- Al2Y (Fd-3m), Y on Al's site paired with one Al vacancy: r2SCAN + transition-state theory with r2SCAN vibrations (remark: this method missed its lab check on diffusion in compounds) base-10 logarithm of the defect diffusivity in cm²/s at 300 °C -16.7
- HCl on the 2×1 reconstructed Si(100) surface terminated by one H per dimer atom, coverage 0.85 × 10¹⁴ cm⁻², molecular state: RPA@PBEsol//r2SCAN+rVV10 (remark: not checked against measurements) electronic adsorption energy ΔE_ads, exothermic negative -0.11 eV
- 4H-SiC, interstitial Fe diffusion, path: the lowest for long-range travel within one plane, charge 0: r2SCAN (remark: a rival form or path lies close; the supercell may bias an open shell's anisotropy; a doubtful electronic state; not checked against measurements) migration barrier at a hydrostatic volumetric strain of -1.5% 2.226 eV, migration barrier at a hydrostatic volumetric strain of +1.5% 2.002 eV, hopping barrier for (001) biaxial strain of +2% 1.875 eV, lowest migration barrier over all orientations with uniaxial stress along [100] giving -1% strain 2.085 eV, lowest migration barrier over all orientations with uniaxial stress along [100] giving +1% strain 2.001 eV
- AlMe2(OiPr) adsorbed on Si0.5Ge0.5(100)-(2×1), with one Cl on each dimer atom, coverage 0.82 per nm², reacted: split into AlC4H10OCl (with Cl from the surface, unbound) and CH3 (on Ge), 1 Al-C bond opened: ωB97M-V//r2SCAN+rVV10 (remark: not checked against measurements; one random arrangement of the alloy; counts from the monomer, though the vapour can be largely dimers; other products may be lower) reactive chemisorption energy, gas-phase reference (negative = exothermic) -1.64 eV
- hydroxylated m-ZrO2(-111) at a bridging OH coverage of 4.5 nm⁻², O atom (in ClMoO2; bonded to Mo, and to Zr of the surface; one of 2 alike) of the adsorbed product of the step O-H* + MoO2Cl2 → O-MoO2Cl* + HCl, adsorbate coverage of 0.75 per nm²: PBEsol ΔSCF on r2SCAN+rVV10 geometries (remark: its lab check passed, but had no case like this; the product may have lower forms) binding energy E_b of the oxygen 1s level with respect to the vacuum level of the surface without adsorbates (calibrated to one measured line) 535.56 eV, O 1s binding energy shift relative to the substrate peak 0.73 eV
- interstitial fluorine just below the silicon-terminated (110) surface of Mo3Si, 1.5 F nm⁻², minimum-energy subsurface site no deeper than 2.15 Å: BEEF-vdW on rescaled rev-vdW-DF2 geometries (remark: the same calculation in rev-vdW-DF2 missed its lab check on pure metals) F absorption energy relative to gas-phase HF − ½ H2 (negative = exothermic) 4.26 eV, relative energy vs. surface F 5.41 eV
- amorphous InGaZnO4 (cooled at 270 K/ps), O atom (of a hydroxyl; neighbours Zn at 2.04 Å (which has 4 O), Zn at 2.08 Å (4 O), Ga at 2.17 Å (3 O); H at 0.979 Å; 0.98 Å from the defect) at interstitial H (charge -1; as a hydroxyl; nearest metals Zn at 2.4 Å, Zn at 2.5 Å, Ga at 2.5 Å, Zn at 2.9 Å and Zn at 3.1 Å): r2SCAN (remark: not checked against measurements; a learned potential made the glass; metals trap two of the electrons, and in HSE06 such forms are almost never as stable as charge +1; without the cell's charged background, about 0.2 eV higher per unit of positive charge; with the core hole its sign may differ) initial-state ΔBE(O 1s) vs. the O mean in the defect-free film 1.06 eV, O 1s binding energy shift without final-state effects, relative to the same atom in the absence of the defect 1.59 eV
- reaction MoH2Cp2* + H* → MoH2(Cp)* + CpH* on Si-terminated tetragonal MoSi2(112): optB88-vdW//rev-vdW-DF2 (remark: the same calculation in rev-vdW-DF2 missed its lab check; the path may rise further; only an estimate, as no saddle converged; further bonds break past the saddle) activation energy relative to the separately adsorbed reactants 1.74 eV
- NaCl-type MgO with 2 Be substituted for Mg per 16 formula units, one quasi-random cell, (001) film clamped to the lattice of TiN, space group P1, pseudocubic axes a ≤ b: PBEsol (remark: the same calculation in PBEsol on the r2SCAN+rVV10 structure missed its lab check) a-axis high-frequency permittivity ε_∞ 3.20, high-frequency dielectric constant along b 3.22, optical permittivity ε_∞ along c 3.19
- gas-phase reaction HfCpCl3 → HfCpCl2 + Cl: a collision-limit estimate on r2SCAN-D4//PBE0-D3(BJ) with Lindemann falloff (remark: not checked against measurements) log10 of the upper limit to the rate constant in s⁻¹ at 300 °C in 100 Pa of N2 -26.4
- gas-phase dissociative ionization e⁻ + AlMe2(SiMe3) → AlMe(SiMe3)⁺ + CH3 + 2 e⁻: ωB97M-V//ωB97X-D3(BJ) (remark: not checked against measurements) reaction threshold energy from thermochemistry at 0 K 9.02 eV
- Ir(MeCp)(cod) adsorbed on Ir(111) precovered with 1.2 (MeCp) per nm², 1.61 nm² cell, cod: 1,5-cyclooctadiene: rev-vdW-DF2 r_max(Ir–C), adsorbate-internal bonds 2.31 angstrom, longest carbon-carbon bond length in the adsorbate 1.54 angstrom
- bare α-Al2O3(0001), surface Al atom (bonded to 3 O, and to Cl of the adsorbate; 0.3 Å above the adsorbate-free surface's top heavy atom) beside intact adsorbed BCl3, coverage 0.73 per nm²: HSE06 ΔSCF on r2SCAN+rVV10 geometries (remark: its lab check passed, but had no case like this; at best metastable, as a reacted form is lower; a bond of the surface opens) Al 2p3/2 binding energy shift relative to the substrate peak 0.35 eV
- B3-type Ga0.75Sc0.25N with B at 16.7% cation-site occupancy, zero pressure, one Ga28Sc12B8N48 SQS: PBEsol (remark: not checked against measurements) energy relative to the wurtzite-type (B4) structure 31.1 meV per formula unit
- gaseous CrO2Cl2⁺, doublet, rearranged, cation of: dichlorodioxochromium: ωB97X-D3(BJ) least positive Hirshfeld spin population of any oxygen atom -0.17, highest O Hirshfeld spin population -0.01, least positive Hirshfeld spin population of any chlorine atom -0.01, highest Cl Hirshfeld spin population 0.00
- S in place of one Si atom 3.1 Å below the Ni-terminated δ-Ni2Si(100) surface, axes b < a < c: RPBE on rescaled rev-vdW-DF2 geometries (remark: the same calculation in rev-vdW-DF2 missed its lab check on pure metals) energy of the impurity at this site relative to the same kind of site 3.5 Å deep (negative means more stable here) -0.07 eV
- ordered Hf0.5Zr0.5O2 (Pc, No. 7), complex of the O self-interstitial and Hf-site W (O(i)–W(Hf)), ordered alloy, lowest-energy configuration for each charge state: HSE06 (remark: not checked against measurements) relaxation volume of the defect with charge +2, electron chemical potential at the VBM 2.5 Å³, charge-state +2 relaxation volume, Fermi level pinned to the conduction band edge 6.0 Å³, strain derivative of the defect formation energy, dE_f/dε, for biaxial tension in the (001) plane, q = +2, E_F at the VBM 29 meV/%, formation energy change per unit tensile strain under [100] uniaxial stress, q = +2, E_F at the valence band maximum -63 meV/%
- an O vacancy with added H near the interface of amorphous HfO2 on amorphous InGaZn4O7, 0.1 Å into the amorphous InGaZn4O7 from interface 2: HISS (remark: one site in one model; shallow levels aren't counted; the passivant doesn't stay bonded at the defect; includes a wider rearrangement of the stack; its depth differs with its charge) Fermi-level-independent charge state in the band gap of amorphous InGaZn4O7 3 e
- gaseous Co(NMe2), name: (dimethylamido)cobalt: ωB97M-V//ωB97X-D3(BJ) (remark: a ground state's spin is unsure; spin-contaminated; not a one-electron transition, so may not be a spectrum's first strong band) Co 3d character of the vertically ionized orbital 99 %, RMS radius of the orbital vacated by vertical ionization 0.7 angstrom
- an isolated pair of neutral V and Lu atoms, lowest electronic state found, relative to the separate atoms: scalar-relativistic CCSD(T) (remark: not checked against measurements) potential energy of interaction with the atoms 1.4 Å apart 17.73 eV, potential energy of interaction with the atoms 1.5 Å apart 10.51 eV, potential energy of interaction with the atoms 1.6 Å apart 6.105 eV, potential energy of interaction with the atoms 2 Å apart 0.330 eV, potential energy of interaction with the atoms 2.2 Å apart -0.738 eV
- amorphous Si44O66 (SiOₓ, x = 1.5), reaction Si-Si + H2O → Si-OH + H-Si of one molecule with one Si-Si bond, at one 2.31 Å bond picked as typical, with the attacked Si bonded to 1 O and 3 Si, and the leaving Si to 3 O and 1 Si at angles of 105°, 111° and 116° to the bond, at the transition state: r2SCAN+rVV10 (remark: the glass is a bond-switching model; other bonds change too) atoms-in-molecules (AIM) charge on the Si undergoing attack 1.90 e, net Bader charge on the departing Si 2.72 e, q_Bader(O of the molecule) -1.29 e, Bader charge of the transferred hydrogen -0.30 e
- wurtzite GaN (P63mc, No. 186), complex of a vacancy on the Ga sublattice and Ga-site B (V(Ga)–B(Ga)), charge -3, C1 symmetry, local vibrational mode: the highest of 6 found about its light atoms, mainly a stretch of N-B: RPBE at r2SCAN's lattice (remark: the defect has a further local mode, which wasn't calculated; further local modes may be missing) harmonic wavenumber 934 cm⁻¹
- Si–O bond cleavage in SiF3-OB(OH)3⁻ (borosilicate glass cluster model) by H3PO4 in aqueous solution, 3 additional explicit water molecules, 1 M etchant, associative mechanism: LC-ωPBE-D3(BJ)/SMD//B3LYP-D4 (remark: this method missed its lab check; in ωB97M-V/SMD it lies below a neighboring minimum, so is no barrier from that side) Gibbs free energy of the fourth transition state (2 H transfers) relative to the separated reactants at 25 °C 0.5 kJ mol⁻¹
- AlH3(N(CH3)3) adsorbed on Al/Ni-terminated NiAl(110) precovered with 8.5 CO per nm², cell cross-section 0.94 nm^2: rev-vdW-DF2 q_Bader(ads) 0.13 e, change in work function due to adsorption -2.08 eV, ω_max of the adsorbate (harmonic) 3084 cm⁻¹